## Ga vacancy with added H near the interface of amorphous SiO2 on β-Ga2O3(-201), 2.5 Å into β-Ga₂O₃ from interface 1
TASK results
remark: one site in one model; a metastable level in HSE06; the same calculation in HSE06 missed its lab check
thermodynamic transition level ε(-1/-2) relative to the β-Ga₂O₃ VBM: 1.17 eV

## an O vacancy with added H near the interface of amorphous Al2O3 on β-Ga2O3(-201), 6.0 Å into the β-Ga2O3 from interface 1
HSE results
remark: one site in one model; a metastable level; the passivant doesn't stay bonded at the defect; its depth differs with its charge; this method missed its lab check
thermodynamic transition level ε(+3/+2) relative to the β-Ga₂O₃ VBM: 3.63 eV